1. Hf7TiO16 in P1, F on O's site, site 1a at 0.35 0.71 0.39: r2SCAN with HSE06 band edges (remark: further charges may be stable) unpaired electron count at charge +1 0.00, unpaired electron count at charge 0 1
2. TaCu2AgSe4 in P-42m, H interstitial defect (H_i): r2SCAN+rVV10 with HSE06 band edges unpaired electron count at charge +1 0.00, unpaired electron count at charge 0 1, unpaired electron count at charge -1 0.00
3. zinc-blende InP in F-43m, Ni on In's site: r2SCAN+rVV10 with HSE06 band edges unpaired electron count at charge 0 3, unpaired electron count at charge -1 2
4. clinopyroxene MgGeO3 in C2/c, Fe on Mg's site, site 4e at 0 0.09 0.25: r2SCAN with HSE06 band edges unpaired electron count at charge +1 5, unpaired electron count at charge 0 4
5. Th2NaK3O6 in C2/c, vanadium dopant on a Th site, site 4e at 0 0.25 0.25: r2SCAN with HSE06 band edges unpaired electron count at charge +1 0.00, unpaired electron count at charge 0 1, unpaired electron count at charge -1 2, unpaired electron count at charge -2 3
6. Ag2LiPS4 in I-42m, As dopant on a S site (As_S): r2SCAN with HSE06 band edges unpaired electron count at charge 0 1, unpaired electron count at charge -1 0.00
7. spinel Sc2ZnO4, missing Sc atom (v_Sc): r2SCAN with HSE06 band edges unpaired electron count at charge -2 1, unpaired electron count at charge -3 0.00
8. BaAl2P4O14 in P-1, interstitial O (O_i): r2SCAN with HSE06 band edges unpaired electron count at charge +1 1, unpaired electron count at charge 0 0.00, unpaired electron count at charge -1 1, unpaired electron count at charge -2 0.00
9. Ga5As3Se3 in Pmm2, Si dopant on a Ga site (Si_Ga), site 2g at 0 0.34 0.01: r2SCAN+rVV10 with HSE06 band edges unpaired electron count at charge +1 0.00, unpaired electron count at charge 0 1
10. BaAlBO3F2 in P-62c, Si dopant on a B site (Si_B): r2SCAN with HSE06 band edges unpaired electron count at charge +1 0.00, unpaired electron count at charge -1 0.00, unpaired electron count at charge -2 1, unpaired electron count at charge -3 0.00
11. Ge(TeO3)2 in P21/c, Al on Ge's site: r2SCAN with HSE06 band edges unpaired electron count at charge +1 0.00, unpaired electron count at charge 0 1, unpaired electron count at charge -1 0.00
12. NbInO4 in C2/m, In antisite on the Nb site (In_Nb): r2SCAN with HSE06 band edges (remark: further charges may be stable) unpaired electron count at charge 0 0.00, unpaired electron count at charge -1 1, unpaired electron count at charge -2 0.00
13. Ag2VO2(AsO4) in P-1, interstitial H: r2SCAN with HSE06 band edges unpaired electron count at charge +1 0.00, unpaired electron count at charge 0 1
14. SrBa2TeO6 in R-3, missing Sr atom (v_Sr): r2SCAN with HSE06 band edges unpaired electron count at charge +4 0.00, unpaired electron count at charge +3 1, unpaired electron count at charge +2 2, unpaired electron count at charge -1 1, unpaired electron count at charge -2 0.00
15. Zn2Li3SbO6 in C2/m, missing Sb atom (v_Sb): r2SCAN with HSE06 band edges unpaired electron count at charge -4 1, unpaired electron count at charge -5 0.00
16. BiRhSe in P213, Bi vacancy: r2SCAN with HSE06 band edges unpaired electron count at charge +2 1, unpaired electron count at charge +1 0.00, unpaired electron count at charge 0 1
17. BaNO3Cl in Pnma, La dopant on a Ba site (La_Ba): r2SCAN with HSE06 band edges unpaired electron count at charge +1 0.00, unpaired electron count at charge 0 1, unpaired electron count at charge -1 0.00
18. InRbCs2P2 in Ibam, Cs antisite on the Rb site (Cs_Rb): r2SCAN+rVV10 with HSE06 band edges unpaired electron count at charge +1 1, unpaired electron count at charge 0 0.00
19. C8H4F3N in P21/c, O on F's site, site 4e at 0.44 0.51 0.36: r2SCAN+rVV10 with HSE06 band edges unpaired electron count at charge +1 0.00, unpaired electron count at charge 0 1, unpaired electron count at charge -1 0.00
20. UK2O4 in I4/mmm, missing O atom (v_O), site 4e at 0 0 0.15: r2SCAN with HSE06 band edges (remark: further charges may be stable) unpaired electron count at charge +2 0.00, unpaired electron count at charge +1 1, unpaired electron count at charge 0 2
21. ZnBaF4 in Cmc2_1, Li dopant on a Zn site (Li_Zn): r2SCAN with HSE06 band edges (remark: further charges may be stable) unpaired electron count at charge 0 1, unpaired electron count at charge -1 0.00
22. BeK4P2 in R-3m, Cu dopant on a Be site (Cu_Be): r2SCAN+rVV10 with HSE06 band edges (remark: further charges may be stable) unpaired electron count at charge 0 1, unpaired electron count at charge -1 0.00
23. CuNa2H3 in Cmce, Ca dopant on a Na site (Ca_Na), site 8f at 0 0.15 0.57: r2SCAN with HSE06 band edges unpaired electron count at charge +1 0.00, unpaired electron count at charge 0 1, unpaired electron count at charge -1 0.00
24. Sn2Ca5As6 in Pbam, interstitial As (As_i): r2SCAN+rVV10 with HSE06 band edges unpaired electron count at charge 0 1, unpaired electron count at charge -1 0.00
25. La2O2(SO4) in C2/c, N on O's site, site 8f at 0.09 0.37 0.79: r2SCAN with HSE06 band edges unpaired electron count at charge +3 0.00, unpaired electron count at charge +2 1, unpaired electron count at charge +1 0.00, unpaired electron count at charge 0 1, unpaired electron count at charge -1 0.00
26. defect chalcopyrite ZnGa2S4 in I-4, N on S's site: r2SCAN with HSE06 band edges unpaired electron count at charge +2 1, unpaired electron count at charge +1 0.00, unpaired electron count at charge 0 1, unpaired electron count at charge -1 0.00
27. 2H-CuYO2 in P6_3/mmc, interstitial O (O_i): r2SCAN with HSE06 band edges (remark: further charges may be stable) unpaired electron count at charge 0 2, unpaired electron count at charge -1 1, unpaired electron count at charge -2 0.00
28. SnBe2SiAs4 in I-4, missing As atom (v_As): r2SCAN with HSE06 band edges unpaired electron count at charge +1 0.00, unpaired electron count at charge 0 1, unpaired electron count at charge -1 0.00
29. HfZr3O8 in P1, Nb on Zr's site, site 1a at 0.53 1.0 0.5: r2SCAN with HSE06 band edges unpaired electron count at charge +1 0.00, unpaired electron count at charge 0 1, unpaired electron count at charge -1 2
30. cristobalite-like GeSe2 in I-42d, missing Se atom (v_Se): r2SCAN+rVV10 with HSE06 band edges unpaired electron count at charge +2 0.00, unpaired electron count at charge 0 0.00, unpaired electron count at charge -1 1, unpaired electron count at charge -2 0.00
31. RbZn4B3O9 in P2/c, missing Zn atom (v_Zn), site 4g at 0.49 0.15 0.12: r2SCAN with HSE06 band edges (remark: further charges may be stable) unpaired electron count at charge -1 1, unpaired electron count at charge -2 0.00
32. BaSe2 in C2/c, P dopant on a Se site (P_Se): r2SCAN+rVV10 with HSE06 band edges unpaired electron count at charge +1 0.00, unpaired electron count at charge 0 1, unpaired electron count at charge -1 0.00